| Compound | System | Theory | Remark | Result |
|---|---|---|---|---|
| step NH$_3$* + O* → NH$_2$* + OH* on the Si-terminated (112) facet of the tetragonal phase of MoSi$_2$ | - | harmonic transition-state theory on optB88-vdW//rev-vdW-DF2 | the same calculation in rev-vdW-DF2 missed its lab check on barriers; the surface itself rearranges; the barrier may be too low, as DFT didn't follow the whole path | log10 of the reverse rate constant in s⁻¹ at 300 °C, per site at unit coverages 5.2 |
| reaction Ti(CH3CH(CH3)O)3* → Ti(CH3CH(CH3)O)2* + CH3CH(CH3)O* on Si-terminated C49-TiSi2(021) (axes a < c < b) | - | harmonic transition-state theory on RPBE//rev-vdW-DF2 | the surface itself rearranges | log10 of the reverse rate constant in s⁻¹ at 300 °C, per site at unit coverages 8.0 |
| SiBr$_2$(CH$_3$)$_2$* dissociation to SiBr(CH$_3$)$_2$* + Br* at the (110) surface of molybdenum | - | harmonic transition-state theory on RPBE//rev-vdW-DF2 | the barrier may be too low, as DFT didn't follow the whole path | log10 of the reverse rate constant in s⁻¹ at 300 °C, per site at unit coverages 10.4; log10 of the reaction probability per gas-surface collision at 300 °C -8.4 |
| the reaction HCOOH* → CHOH* + O* on Ru(0001) precovered with 5.9 CO per nm² | 1.02 nm² cell | harmonic transition-state theory on rev-vdW-DF2 | this method missed its lab check on clean surfaces' barriers; an adsorbed state may be short-lived | log10 of the reverse rate constant in s⁻¹ at 300 °C, per site at unit coverages 0.6 |
| dissociation of adsorbed Mo(C$_6$H$_6$)(NH$_3$) into adsorbed Mo(C$_6$H$_6$)(NH$_2$) and H on Mo/N-terminated β-Mo$_2$N(001) | - | harmonic transition-state theory on RPBE//rev-vdW-DF2 | - | log10 of the reverse rate constant in s⁻¹ at 300 °C, per site at unit coverages -5.2 |
| the reaction AlH(CH3)2Cl* + Cu* → Al(CH3)2Cl* + CuH* on Al-terminated θ-CuAl2(001) | - | harmonic transition-state theory on RPBE//rev-vdW-DF2 | - | log10 of the reverse rate constant in s⁻¹ at 300 °C, per site at unit coverages 7.7 |